Computed values

According to detailed balance with unit sticking on rev-vdW-DF2, Al(Me-amd)I2 adsorbed on Al/Cu-terminated θ-CuAl2(101) (Me-amd: N,N'-dimethylacetamidinate) (remark: this method missed its lab check on binding energies) has a log10 of the desorption rate constant in s⁻¹ at 200 °C of 2.0, a log10 of the desorption rate constant in s⁻¹ at 300 °C of 5.0 and a log10 of the desorption rate constant in s⁻¹ at 400 °C of 7.2.

At the detailed balance with unit sticking on optB88-vdW//rev-vdW-DF2 level, Al(Me-amd)(CH3)2* on Rh(111) (Me-amd: N,N'-dimethylacetamidinate) (remark: the same calculation in rev-vdW-DF2 missed its lab check on binding energies; some starts fell apart, so it may be short-lived) shows a log10 of the desorption rate constant in s⁻¹ at 300 °C of -0.2 and a log10 of the desorption rate constant in s⁻¹ at 400 °C of 2.9.